Calculated properties

We ran DD-r²SCAN on Tc substituting for Hf in monoclinic HfO2 (net spin 2 μB at charge +1 and 3 μB at charge 0) (remark: from an extrapolated curve; such barriers missed their lab check, and real ones can be far lower) and found that its classical activation energy for electron capture at charge +1, from the CC diagram is 1.91 eV.

We ran r2SCAN on O on P's site in zinc-blende GaP (space group F-43m) (net spin 1 μB at charge 0 and 0 μB at charge -1) (remark: one vibration describes it poorly; from an extrapolated curve; such barriers missed their lab check, and real ones can be far lower) and found that its classical barrier for hole capture at charge state -1 (configuration-coordinate diagram) is 0.06 eV.

When an O vacancy in monoclinic ZrO2 (space group P2_1/c) (on the O site with 3 Zr neighbours at a mean 2.09 Å, net spin 0 μB at charge +2 and 1 μB at charge +1) is calculated with DD-r²SCAN (remark: from an extrapolated curve; such barriers missed their lab check, and real ones can be far lower), the classical activation energy for electron capture at charge +2, from the CC diagram is 0.18 eV.

When Se substituting for O in alpha-quartz SiO2 (net spin 1 μB at charge -1 and 0 μB at charge -2, in a metastable form at charge -1) is calculated with r2SCAN (remark: one charge is never the lowest (negative U); such barriers missed their lab check, and real ones can be far lower), the classical activation energy for electron capture at charge -1, from the CC diagram is 0.29 eV and the ΔEb for e⁻ capture (Marcus), initial charge state -1 is 0.35 eV.

When Br on O's site in alpha-Al2O3 (space group R-3c) (net spin 1 μB at charge +2 and 0 μB at charge +1, in a metastable form at charge +1) is calculated with HISS (remark: one charge is never the lowest (negative U); from an extrapolated curve; such barriers missed their lab check, and real ones can be far lower), the classical barrier for hole capture at charge state +1 (configuration-coordinate diagram) is 0.01 eV.

When As substituting for Si in beta-Si3N4 (space group P6_3/m) (net spin 0 μB at charge -1 and 1 μB at charge -2) is calculated with HISS (remark: it has rearranged away from the named sites; one charge is never the lowest (negative U); the carrier changes its orbital on the way; from an extrapolated curve; such barriers missed their lab check, and real ones can be far lower), the classical activation energy for electron capture at charge -1, from the CC diagram is 0.09 eV.

We ran HSE06 on the complex formed by Hf substituting for In and an O vacancy in Ga1 In1 O4 Zn1 (space group P2/m) (with its cations ordered, on the In site with 6 O neighbours at a mean 2.19 Å and the O site with 1 Ga + 3 In neighbours at a mean 2.15 Å, net spin 1 μB at charge +2 and 0 μB at charge +1, in a metastable form at charge +1) (remark: one charge is never the lowest (negative U); the pair isn't bound at some charges; such barriers missed their lab check, and real ones can be far lower) and found that its classical barrier for hole capture at charge state +1 (configuration-coordinate diagram) is 0.52 eV.

When Ge on N's site in wurtzite GaN (space group P63mc) (net spin 2 μB at charge +3 and 3 μB at charge +2) is calculated with DD-r²SCAN (remark: one charge is never the lowest (negative U); the same atoms are lower as another defect; the spin is unsure; the carrier changes its orbital on the way; one vibration describes it poorly; from an extrapolated curve; such barriers missed their lab check, and real ones can be far lower), the classical activation energy for electron capture at charge +3, from the CC diagram is 0.36 eV and the classical barrier for hole capture at charge state +2 (configuration-coordinate diagram) is 0.19 eV.

When Zn substituting for La in A-La2O3 (net spin 3 μB at charge +2 and 2 μB at charge +1) is calculated with r2SCAN (remark: the same atoms are lower as another defect; the spin is unsure; one charge would lose its carrier to a band; one vibration describes it poorly; the host also self-traps holes; from an extrapolated curve; such barriers missed their lab check, and real ones can be far lower), the classical barrier for hole capture at charge state +1 (configuration-coordinate diagram) is 0.21 eV and the Marcus-theory energy barrier to hole capture, initial charge +1 is 0.19 eV.

We ran HISS on the complex formed by a Si vacancy and the F interstitial in zinc-blende SiGe (an ordered alloy, net spin 2 μB at charge -1 and 1 μB at charge -2) (remark: the same atoms are lower as another defect; the spin is unsure; such barriers missed their lab check, and real ones can be far lower) and found that its classical activation energy for electron capture at charge -1, from the CC diagram is 0.04 eV, its ΔEb for e⁻ capture (Marcus), initial charge state -1 is 0.03 eV and its Marcus-theory energy barrier to hole capture, initial charge -2 is 1.40 eV.

When the complex formed by Ga at a substitutional site and a vacancy in diamond-cubic Ge (net spin 0 μB at charge -1 and 1 μB at charge -2) is calculated with DD-r²SCAN (remark: the spin is unsure; depends on the cell's size; such barriers missed their lab check, and real ones can be far lower), the classical activation energy for electron capture at charge -1, from the CC diagram is 0.56 eV, the ΔEb for e⁻ capture (Marcus), initial charge state -1 is 1.30 eV and the Marcus-theory energy barrier to hole capture, initial charge -2 is 1.24 eV.

We ran r2SCAN on Cd substituting for Si in 4H-SiC (on the hexagonal site of Si, net spin 1 μB at charge -1 and 0 μB at charge -2) (remark: from an extrapolated curve; such barriers missed their lab check, and real ones can be far lower) and found that its classical barrier for hole capture at charge state -2 (configuration-coordinate diagram) is 1.41 eV.

When N substituting for O in β-Ga2O3 (on the O site with 3 Ga neighbours at a mean 1.91 Å, net spin 1 μB at charge +2 and 0 μB at charge +1, in a metastable form at charge +1) is calculated with DD-r²SCAN (remark: the host also self-traps holes; such barriers missed their lab check, and real ones can be far lower), the classical barrier for hole capture at charge state +1 (configuration-coordinate diagram) is 0.15 eV and the Marcus-theory energy barrier to hole capture, initial charge +1 is 0.16 eV.

When a N vacancy in w-AlN (net spin 0 μB at charge -1 and 1 μB at charge -2) is calculated with HISS (remark: the spin is unsure; a lower electronic state was found; the carrier changes its orbital on the way; from an extrapolated curve; such barriers missed their lab check, and real ones can be far lower), the classical activation energy for electron capture at charge -1, from the CC diagram is 0.06 eV.

When S substituting for O in B1 MgO (net spin 1 μB at charge +1 and 0 μB at charge 0) is calculated with DD-r²SCAN (remark: from an extrapolated curve; such barriers missed their lab check, and real ones can be far lower), the classical barrier for hole capture at charge state 0 (configuration-coordinate diagram) is 0.06 eV.

When interstitial Al in diamond cubic Si (space group Fd-3m) (net spin 1 μB at charge +2 and 0 μB at charge +1) is calculated with HSE06 (remark: such barriers missed their lab check, and real ones can be far lower), the classical barrier for hole capture at charge state +1 (configuration-coordinate diagram) is 0.69 eV and the Marcus-theory energy barrier to hole capture, initial charge +1 is 0.83 eV.

When Rh substituting for Zn in wurtzite ZnO (space group P6_3mc) (net spin 2 μB at charge +1 and 3 μB at charge 0) is calculated with HISS (remark: a lower electronic state was found; one vibration describes it poorly; such barriers missed their lab check, and real ones can be far lower), the classical activation energy for electron capture at charge +1, from the CC diagram is 0.08 eV, the ΔEb for e⁻ capture (Marcus), initial charge state +1 is 0.00 eV, the classical barrier for hole capture at charge state 0 (configuration-coordinate diagram) is 0.04 eV and the Marcus-theory energy barrier to hole capture, initial charge 0 is 0.01 eV.

We ran HISS on Mo substituting for In in bixbyite In2O3 (space group Ia-3) (on the In site with 6 O neighbours at a mean 2.19 Å, net spin 1 μB at charge +2 and 2 μB at charge +1, in a metastable form at charge +2) (remark: the host also self-traps holes; from an extrapolated curve; such barriers missed their lab check, and real ones can be far lower) and found that its classical barrier for hole capture at charge state +1 (configuration-coordinate diagram) is 0.53 eV.